DFT results

Task: estimate the optB88-vdW//rev-vdW-DF2 result for bond cleavage in adsorbed SiF3I yielding SiF3* + I* on the Mo/Si termination of tetragonal MoSi2(110) (remark: not checked against measurements).
Answer: reaction energy at infinite separation of the adsorbed species -1.46 eV

Task: estimate the DFT-PBEsol result for tetragonal (P42/nmc) Hf0.5Zr0.5O2 with Ga on 12.5% of the cation sites and Nb on 12.5% of the cation sites (stress-free, one quasi-random Hf12Zr12Ga4Nb4O64 cell) (remark: not checked against measurements; the tetragonal cell is distorted, and is tetragonal only on average).
Answer: smallest of the three pseudocubic lattice parameters 5.015 Å, intermediate pseudocubic lattice parameter 5.028 Å and longest pseudocubic lattice constant 5.253 Å

Task: estimate the LAK + defect scattering theory result for off-center O on the Si site in PdSi (#62) (remark: not checked against measurements).
Answer: isotropic average of the dilute-limit defect resistivity per at.% 37.8 μΩ cm per at.%

Q: What does HISS give for O on As's site with added H near the interface of Al2O3 on As-terminated In0.5Ga0.5As(001) (4.4 Å beneath the top (001) surface of In0.5Ga0.5As, As-terminated, in contact with Al2O3, interface 1) (remark: one site in one model; a metastable level in HSE06; the same calculation in HSE06 missed its lab check)?
A: The ε(+1/0) − E_VBM, In0.5Ga0.5As is 0.41 eV.

Task: estimate the optB88-vdW//rev-vdW-DF2 result for the reaction Ru(dmbd)* → Ru(CH3C(CH2)C(CH2)CH2)* + H* on Ru(10-15) (dmbd: 2,3-dimethylbutadiene) (remark: the same calculation in rev-vdW-DF2 missed its lab check; the barrier may be too low, as DFT didn't follow the whole path).
Answer: Ea from the adsorbed reactant 0.49 eV

Task: estimate the DD-r²SCAN result for Cr(Ga) in alpha-GaN (most stable geometry for each charge state) (remark: not checked against measurements).
Answer: (0/-) CTL above the VBM 3.32 eV, pressure coefficient of ε(0/-1) − EV 19 meV/GPa and d[EC − ε(0/-1)]/dP 19 meV/GPa

Q: What does DFT (r2SCAN) give for oxygen vacancy (V_O) in low-density amorphous InGaZnO4 (ρ = 4.75 g/cm³) (simulation cell of 168 atoms, sample ID 5) (remark: a learned potential made the glass; not checked against measurements)?
A: The mean ΔE over all O sites (local relaxation only, reference: most stable form found), charge +2 is 1.51 eV and the width (σ) of the energy distribution over all O sites, q = +2, each only locally relaxed is 0.81 eV.

Task: estimate the PBEsol ΔSCF on r²SCAN+rVV10 geometries result for a surface O atom (bonded to 3 Mo, and to Ti of the adsorbate; 0.1 Å above the adsorbate-free surface's top heavy atom; one of 2 alike) beside intact adsorbed TiCl4 on Mo(110), with half a layer of O in threefold hollows (2×1) (coverage 0.89 per nm²) (remark: its lab check passed, but had no case like this; partly dissociated, with a bond stretched by over 18%; at best metastable, as a reacted form is lower).
Answer: Fermi-referenced O 1s XPS binding energy calibrated to a single measured peak 530.90 eV

Q: What does scalar-relativistic ωB97M-V give for a single gas-phase pair of neutral Be and Fe atoms (lowest-energy electronic solution found, classical scattering integral over the repulsive part of the pair potential, energy as ECM) (remark: not checked against measurements)?
A: The diffusion cross-section Q⁽¹⁾ at E = 100 eV is 1.63 Å², the diffusion cross-section Q⁽¹⁾ at E = 300 eV is 0.880 Å², the diffusion cross-section Q⁽¹⁾ at E = 1000 eV is 0.367 Å² and the diffusion cross-section Q⁽¹⁾ at E = 3000 eV is 0.145 Å².

Q: What does HSE06-D3(BJ) on r²SCAN+rVV10 geometries give for bilayer WS2 (0° twist, halfway between AbA BcB and AbA CaC) (under 0.5 GPa of vertical compressive stress, atomic planes lettered upward, capitals mark anions) (remark: not checked against measurements; sensitive to the layer spacing, which this method didn't relax)?
A: The ΔH relative to AbA BcB is 28.67 meV per unit cell.

Task: estimate the DFT-PBEsol result for interstitial B in zinc-blende AlAs (F-43m) (in the lowest form on its migration path) (remark: a rival form or path lies close; not checked against measurements).
Answer: relaxation volume at charge +1, Fermi level at the top of the valence band 17.6 Å^3 and relaxation volume for q = +1, EF at the CBM 13.9 Å^3

Task: estimate the harmonic transition-state theory on RPBE//rev-vdW-DF2 result for the reaction IrO(MeCp)* → IrO* + (MeCp)* on Ir(211).
Answer: log10 k_fwd (s⁻¹) at 200 °C 8.3, log10 k_fwd (s⁻¹) at 300 °C 9.1, log10 k_fwd (s⁻¹) at 400 °C 9.7 and log10 of the reverse rate constant in s⁻¹ at 300 °C, per site at unit coverages -2.0

Q: What does LAK on r²SCAN geometries give for a Ga atom (bonded to 4 O at 1.83 to 1.90 Å) (the 3rd highest in coupling of 3 such) in amorphous Ga-Zn-O with Ga:Zn = 2:1 (defect-free quenched configuration #1) (remark: such values missed their lab check; a learned potential made the glass)?
A: The ⁷¹Ga QCC (C_Q) is -20.2 MHz.

Q: What does HSE06 on r²SCAN geometries give for an H atom (of a hydroxyl; nearest O at 0.979 and 2.30 Å; its O has Zn at 2.00 Å (which has 4 O), In at 2.28 Å (5 O), In at 2.42 Å (3 O)) at interstitial H (charge -1; as a hydroxyl; nearest metals Zn at 2.5 Å, Zn at 2.6 Å, In at 2.7 Å, In at 2.8 Å and Zn at 2.9 Å) in amorphous In-Ga-Zn-O (In:Ga:Zn = 1:1:4) (remark: such values missed their lab check, which had only other elements; a learned potential made the glass; it may ionize in a larger cell; metals trap two of the electrons, and in HSE06 such forms are almost never as stable as charge +1)?
A: The quadrupolar coupling C_Q(²H) is 0.263 MHz and the quadrupolar asymmetry is 0.00.

Q: What does harmonic transition-state theory on RPBE//rev-vdW-DF2 give for dissociation of adsorbed CH2NH into CHNH* and H* on Si-terminated C54 TiSi2(111)?
A: The log10 k_fwd (s⁻¹) at 200 °C is 4.8, the log10 k_fwd (s⁻¹) at 300 °C is 6.2, the log10 k_fwd (s⁻¹) at 400 °C is 7.2, the log10 of the reverse rate constant in s⁻¹ at 300 °C, per site at unit coverages is 7.0 and the log10 of the reactive sticking probability at 300 °C is -3.6.

Q: What does optB88-vdW on rev-vdW-DF2 geometries give for an ordered monolayer of the alcohol C12H26O (R-OH → RO* + H*, R = dodecyl, H* on a surface anion) on bare (101) surface of anatase TiO2 (3.45 molecules/nm², 2 per cell) (remark: not checked against measurements; protons moved, so the layer isn't quite the equation's product)?
A: The reaction energy per molecule relative to the uncoated surface and gas-phase molecules (negative = favorable) is -2.35 eV.